Calculated properties

Q: What does PBE+D3 give for gallium replacing silicon (site 2 of 2) in monoclinic SnGe2Si3N8 (C2, monoclinic) (1 in 6)?
A: The cell spin magnetic moment is 1 μB and the maximum local spin moment is 0.606 μB.

Task: estimate the HSE06@PBE result for the (101) surface plane of rutile GeO2 (9.6 Å film).
Answer: electron affinity (EA) 5.93 eV

Q: What does SevenNet-0 (machine-learned potential) give for cubic inverse perovskite Ca3GeO?
A: The longitudinal sound speed in the polycrystalline material is 5.602 km/s, the transverse sound velocity v_t of the polycrystalline aggregate is 3.181 km/s and the Debye temperature derived from elastic moduli is 379.9 K.

Task: estimate the LDA result for the (11-20) surface of ScCu2AlO4 (P-3m1) (6.0 Å film).
Answer: IP 4.69 eV